Calculated properties

3-hexyne adsorbed on bare TiN(100), intact molecule, surface coverage 0.86 nm^-2 by rev-vdW-DF2 (remark: a bond of the surface opens) -> length of the shortest adsorbate-to-surface C-Ti bond 2.08 Å